Simulation summary

With r2SCAN, we obtain for CuFeHfSc (P4mm, tetragonal) a states at the Fermi level per eV per atom of its element (Sc 3d) of 0.67, a states at the Fermi level per eV per atom of its element (Hf 5d) of 0.63, a states at the Fermi level per eV per atom of its element (Fe 3d) of 0.64 and a states at the Fermi level per eV per atom of its element (Cu 3d) of 0.14.
With r2SCAN, we obtain for Ag8As (I4/mmm, tetragonal) a states at the Fermi level per eV per atom of its element (Ag 4d) of 0.046, a states at the Fermi level per eV per atom of its element (As 4s) of 0.030 and a states at the Fermi level per eV per atom of its element (As 4p) of 0.74.
With r2SCAN, we obtain for AgMgLa4 (P4/mmm, tetragonal) a states at the Fermi level per eV per atom of its element (La 5d) of 1.01, a states at the Fermi level per eV per atom of its element (La 4f) of 0.10 and a states at the Fermi level per eV per atom of its element (Ag 4d) of 0.077.
With r2SCAN, we obtain for Ti6CS2 (C2/m, monoclinic) a states at the Fermi level per eV per atom of its element (Ti 3d) of 0.85, a states at the Fermi level per eV per atom of its element (C 2p) of 0.048 and a states at the Fermi level per eV per atom of its element (S 3p) of 0.036.
Calculations on LaPd2P (Cmcm) with r2SCAN yield a states at the Fermi level per eV per atom of its element (La 5d) of 0.69, a states at the Fermi level per eV per atom of its element (La 4f) of 0.11, a states at the Fermi level per eV per atom of its element (Pd 4d) of 0.40 and a states at the Fermi level per eV per atom of its element (P 3p) of 0.67.
Calculations on CuBaS3 (P21, monoclinic) with r²SCAN+rVV10 yield a states at the Fermi level per eV per atom of its element (Ba 5d) of 0.11, a states at the Fermi level per eV per atom of its element (Cu 3d) of 0.66 and a states at the Fermi level per eV per atom of its element (S 3p) of 0.57.
Calculations on Pa4BaO10 (I4/mmm, tetragonal) with r2SCAN yield a states at the Fermi level per eV per atom of its element (Ba 5d) of 0.19, a states at the Fermi level per eV per atom of its element (Pa 6d) of 0.053, a states at the Fermi level per eV per atom of its element (Pa 5f) of 0.99 and a states at the Fermi level per eV per atom of its element (O 2p) of 0.013.
Calculations on Ga12PdLa4 (Im-3m, cubic) with r2SCAN yield a states at the Fermi level per eV per atom of its element (La 5d) of 0.29, a states at the Fermi level per eV per atom of its element (La 4f) of 0.078, a states at the Fermi level per eV per atom of its element (Pd 4d) of 0.089, a states at the Fermi level per eV per atom of its element (Ga 4s) of 0.047 and a states at the Fermi level per eV per atom of its element (Ga 4p) of 0.18.
With r2SCAN, we obtain for Ga3Ti4Hf2C3 (C2/c, monoclinic) a states at the Fermi level per eV per atom of its element (Hf 5d) of 0.56, a states at the Fermi level per eV per atom of its element (Ti 3d) of 0.60, a states at the Fermi level per eV per atom of its element (Ga 4s) of 0.032, a states at the Fermi level per eV per atom of its element (Ga 4p) of 0.18 and a states at the Fermi level per eV per atom of its element (C 2p) of 0.048.
With r2SCAN, we obtain for AlCuPt2 (P4/mmm, tetragonal) a states at the Fermi level per eV per atom of its element (Pt 5d) of 0.16, a states at the Fermi level per eV per atom of its element (Cu 3d) of 0.076 and a states at the Fermi level per eV per atom of its element (Al 3p) of 0.14.
With r2SCAN, we obtain for LiNbO3-type ReLiO3 a states at the Fermi level per eV per atom of its element (Re 5d) of 1.34 and a states at the Fermi level per eV per atom of its element (O 2p) of 0.23.
Calculations on NbTiB4 (Immm, orthorhombic) with r2SCAN yield a states at the Fermi level per eV per atom of its element (Ti 3d) of 0.58, a states at the Fermi level per eV per atom of its element (Nb 4d) of 0.55 and a states at the Fermi level per eV per atom of its element (B 2p) of 0.065.
Calculations on ScCu4Ag (F-43m) with r2SCAN yield a states at the Fermi level per eV per atom of its element (Sc 3d) of 1.13, a states at the Fermi level per eV per atom of its element (Cu 3d) of 0.18 and a states at the Fermi level per eV per atom of its element (Ag 4d) of 0.025.
With r²SCAN+rVV10, we obtain for ZnHg2Se3 (Cc, monoclinic) a states at the Fermi level per eV per atom of its element (Hg 5d) of 0.001, a states at the Fermi level per eV per atom of its element (Zn 3d) of 0.00 and a states at the Fermi level per eV per atom of its element (Se 4p) of 0.004.
With r2SCAN, we obtain for SnRuSc (P4/nmm, tetragonal) a states at the Fermi level per eV per atom of its element (Sc 3d) of 0.69, a states at the Fermi level per eV per atom of its element (Ru 4d) of 0.51, a states at the Fermi level per eV per atom of its element (Sn 5s) of 0.018 and a states at the Fermi level per eV per atom of its element (Sn 5p) of 0.47.
With r2SCAN, we obtain for Y2PdZn7 (P-4m2) a states at the Fermi level per eV per atom of its element (Y 4d) of 1.23, a states at the Fermi level per eV per atom of its element (Pd 4d) of 0.22 and a states at the Fermi level per eV per atom of its element (Zn 3d) of 0.011.